[r2SCAN+rVV10] 2H-MoS2 [P6_3/mmc], P interstitial: nearest-neighbour distance d_NN of P (neighbour: S), charge -1 = 1.89 Å
[PBE0-D3(BJ)/SMD//B3LYP-D4] Al-O bond-breaking step in wet etching of Al2O3 (modeled by the Al(OH)2(H2O)-OAl(OH)2(H2O) cluster) by liquid water, extra explicit H2O: 3, medium: pure water, reaction: hydrolysis (remark: this method missed its lab check; the metal has fewer neighbors than in many solids, so may react far more easily than its film; the metal may hold too few waters; ωB97M-V's barriers on metals are below measured ones; forms with a further bridge, which can be much lower, were left out): activation free energy at 25 °C (largest rise from the reactants or any earlier minimum) = 30.9 kJ/mol, base-10 logarithm of the per-bond Eyring rate (s⁻¹) in neat water at 25 °C = 7.4
[rev-vdW-DF2 on r2SCAN+rVV10 geometries] amorphous SiO2 of low density, one N2 molecule, at one cell's lowest site, centred 3.26 Å from the nearest atom of the undisturbed glass, closest contact N to O 3.26 Å (remark: not checked against measurements; the glass is a bond-switching model): solution energy (relative to the free gas, negative if bound) = -0.25 eV
[HSE06] AlN, interstitial N adjacent to interstitial N, ground-state structure at each charge state q (remark: not checked against measurements): algebraically smallest eigenvalue of P_ij, the elastic dipole tensor, in the +1 charge state with E_F at the valence-band edge (positive if the crystal expands) = 15.7 eV, intermediate principal double-force moment of the defect (elastic dipole, positive = expansive), charge +1, Fermi level at the top of the valence band = 18.5 eV, elastic dipole tensor, max. principal value (q = +1, E_F at VBM, > 0 for expansion) = 39.8 eV
[PBE0-D3(BJ)/SMD//B3LYP-D4 with no outer waters] ligand exchange reaction [Fe(NH3)4(H2O)2]²⁺ + NH3 → [Fe(NH3)5(H2O)]²⁺ + H2O in water (remark: the same calculation in ωB97M-V/SMD missed its lab check; the method's mean absolute error on like measurements is 8.8 log units; a species may have a lower form): lg K for complex formation at 25 °C = 2.6
[RPBE//rev-vdW-DF2] reaction AlCpI2* → AlCpI* + I* on Al-terminated Al3Ti(110) (remark: this method puts whole depositions too far uphill): Δ_rE for separately adsorbed species = -0.12 eV
[r²SCAN] amorphous phase of InGaZnO4 (270 K/ps quench), O atom (bonded to 2 In, 1 Ga and 1 Zn; to 2 In and 1 Ga without the defect; 3.28 Å from the defect) at an O vacancy holding two H (charge +2; as one H on metal and a hydroxyl; the missing O was bonded to 3 Zn; nearest metals Zn at 1.8 Å, Zn at 2.2 Å, Zn at 2.5 Å, Zn at 3.2 Å and In at 3.7 Å) (remark: not checked against measurements; a learned potential made the glass; without the cell's charged background, about 0.2 eV higher per unit of positive charge; with the core hole its sign may differ): initial-state O 1s core-level binding energy shift relative to the O average in the defect-free film = -0.22 eV, initial-state O 1s core-level shift (CLS) from the same atom's binding energy in the pristine structure = -0.09 eV
[ωB97M-V//ωB97X-D3(BJ)] the gas-phase dissociation ZnF(OH)⁻ → ZnF⁻ + OH (remark: not checked against measurements): dissociation energy at 0 K = 2.66 eV
[ωB97X-D3(BJ)] gaseous SiH3(nBu)⁺, doublet, cation of: butylsilane: shortest distance from the central silicon atom to a ligand hydrogen atom = 1.472 Å, largest Si–H separation between centre and ligand = 1.477 Å, center–ligand internuclear distance R(Si–C) = 2.077 Å, smallest ∠(C–Si–H) = 98 deg, maximum C–Si–H valence angle = 104 deg, H-Si-H bond angle = 116 deg
[ωB97M-V//ωB97X-D3(BJ)] homogeneous gas-phase protolytic reaction between Zn(CH3)2 and HI producing Zn(CH3)I and CH4: Eckart transmission coefficient for the highest-energy transition state at 100 °C = 1.6, Eckart transmission coefficient for the highest-energy transition state at 200 °C = 1.3, Eckart transmission coefficient for the highest-energy transition state at 300 °C = 1.2, Eckart transmission coefficient for the highest-energy transition state at 400 °C = 1.1
[detailed balance with unit sticking on rev-vdW-DF2] MoOBr3/Mo(110) adsorption system (remark: this method missed its lab check on binding energies): log10 k_des (s⁻¹) at 200 °C = -43.2, log10 k_des (s⁻¹) at 300 °C = -32.4, log10 k_des (s⁻¹) at 400 °C = -24.8
[r2SCAN+rVV10] a 5-layer stack of WSe2 in AbA BcB CaC BcB AbA stacking, sites lettered from the bottom, anions in capitals (remark: not checked against measurements): conduction band edge E_c at 0.56 of the Γ–K distance from the zone center, relative to the vacuum level on the upper side = -3.753 eV, layer-projected weight of the conduction band minimum (CBM) on layer 1 from the bottom = 13 %, layer-projected weight of the conduction band minimum (CBM) on layer 2 from the bottom = 25 %, layer-projected weight of the conduction band minimum (CBM) on layer 3 from the bottom = 24 %, layer-projected weight of the conduction band minimum (CBM) on layer 4 from the bottom = 25 %, layer-projected weight of the conduction band minimum (CBM) on layer 5 from the bottom = 13 %
[r2SCAN+rVV10] O(2×2)/Ru(0001) surface with hcp-site O at 1/4 ML coverage, Mg atom (bonded to 6 C, and to O of the surface) of intact adsorbed MgCp2, surface coverage 0.99 nm⁻² (remark: partly dissociated, with a bond stretched by over 18%): shortest Mg–C bond length = 2.31 Å, largest bond length d(Mg–C) = 2.40 Å, distance from adsorbate Mg to the bonded surface O atom = 1.97 Å, perpendicular height above the outermost heavy atom of the adsorbate-free substrate = 1.6 Å
[LAK on r2SCAN geometries] amorphous In-Ga-Zn oxide (In:Ga:Zn = 1:1:4), O atom (bonded to 4 Zn; 3.19 Å from the defect) at an O vacancy (charge 0; the missing O was bonded to 4 Zn; nearest metals Zn at 1.5 Å, Zn at 1.8 Å, Zn at 1.9 Å, Zn at 2.8 Å and Zn at 3.3 Å) (remark: such values missed their lab check; a learned potential made the glass): ¹⁷O quadrupole coupling constant (C_Q) = 3.53 MHz
[r²SCAN] N on O's site in amorphous In-Ga oxide (In:Ga = 1:1), at an O site originally bonded to Ga at 1.82 Å, Ga at 2.01 Å, In at 2.16 Å, In at 2.20 Å (remark: a learned potential made the glass; not checked against measurements, and a related check on crystals missed; one site in one model; includes a lasting rearrangement of the glass): (-1/+1) charge transition level above the VBM = 1.48 eV
[ωB97M-V//r2SCAN+rVV10] hydroxylated monoclinic ZrO2(001), with 7.5 bridging OH per nm², reaction O-H* + AlEt3 → O-AlEt2* + C2H6 (first ligand exchange), 1.07 nm² cell (remark: r2SCAN+rVV10 missed its lab check on barriers): transition-state energy relative to the adsorbed state = 0.48 eV, saddle-point energy relative to the separated reactants = -1.51 eV, reverse activation energy from the adsorbed products = 1.31 eV, maximum uphill energy along the full pathway through desorption, from any state to any later one = 0.48 eV
[PBEsol] NaCl-type MgO with 1 Be substituted for Mg per 16 formula units, (001) film clamped to the lattice of VN, space group Cm, pseudocubic axes a ≤ b, single domain at 0 K and fixed strain (remark: not checked against measurements; r2SCAN+rVV10 misses the rise in permittivity seen in real (Be,Mg)O films): large-signal ε_r (E ⊥ film plane, ±1 MV/cm) = 14.5, out-of-plane ΔP at 1 MV/cm (stiffer polarity) = 1.19 μC cm⁻², out-of-plane W_st at 1 MV/cm (stiffer field polarity) = 0.59 J/cm³
[r²SCAN] Σ3 (771)/(113) asymmetric tilt boundary with a [1-10] tilt axis in diamond-structured C (remark: a lower structure may exist; may depend on the cell's size): nearest-neighbour C–C distance = 1.43 Å
[ωB97M(2)//PBE0-D3(BJ)] the gas-phase reaction Cu(P(CH3)3)(acac) → Cu(acac) + P(CH3)3, acac: acetylacetonate (remark: not checked against measurements): reaction enthalpy at 298 K = 187.1 kJ/mol
[r2SCAN-D4//ωB97X-D3(BJ)] the gas-phase dissociative ionization e⁻ + Ru(allyl)Cl(CO)2 → Ru(allyl)(CO)2 + Cl⁺ + 2 e⁻ (remark: not checked against measurements): thermodynamic threshold energy at 0 K = 16.23 eV
[r2SCAN+rVV10] polar Pca2₁ Hf0.5Zr0.5O2 containing Sc on 6.25% of cation sites together with compensating O-site vacancies on 1.56% of O sites, in-plane lattice fixed to the polar phase's (111) plane at -3% biaxial strain, most stable orientation of this phase, one Hf15Zr15Sc2O63 special quasirandom structure: O effective coordination number = 3.4, average length of bonds to O = 2.113 Å
[r2SCAN+rVV10] Si(100)(2×1) with two Cl atoms per dimer (one on each Si), etch step (*Si)2(*SiCl)SiCl + HCl(g) → (*Si)2SiCl2 + *SiHCl (HCl breaking the Si-Si dimer bond; biaxially strained by -2%), lateral cell size: 1.14 nm²: ZPE(TS) − ZPE(adsorbed reactant) = -0.03 eV, zero-point correction to the barrier measured from the separated reactants = -0.02 eV, vibrational zero-point correction to ΔE_ads of the unreacted molecule = 0.01 eV, zero-point energy difference, product minus isolated reactants = 0.07 eV
[HSE06 (partly with r2SCAN force constants) + T-matrix and Boltzmann transport] α-Ga2O3, Na-for-Ga substitution, direction-averaged, q = -2, n_def = 1e20 cm⁻³, carrier-phonon scattering not included (remark: the same calculation in r2SCAN missed its lab check on dopants that give free carriers; the defect's scattering is probably a little low): phonon thermal conductivity degradation (T = 300 K) = 6.9 %, thermal resistivity increment ΔW (300 K) = 5.0 m K/kW
[ωB97X-D3(BJ)] bimolecular gas-phase exchange WCl5 + Zn(C2H5)2 → W(C2H5)Cl4 + Zn(C2H5)Cl: ΔS‡ (298 K, 1 bar, doublet path, vs. separated reactants) = -189.9 J/(mol K), ZPE correction to the doublet barrier height measured from the isolated reactants = 3.4 kJ/mol